Computed values

Hg3CdZn2S3Te3 in Cm / Stillinger-Weber (force field) / bulk modulus: 63 GPa
ordered Ta0.5Nb0.5N in P-3m1 / MACE-MPA-0 (machine-learned potential) / bulk modulus: 394 GPa
Ga6InAs2Sb5 in R3m / PET-MAD-S 1.6 (machine-learned potential) / bulk modulus: 51 GPa
VTiSi4 in Amm2 / MACE-MPA-0 (machine-learned potential) / bulk modulus: 126 GPa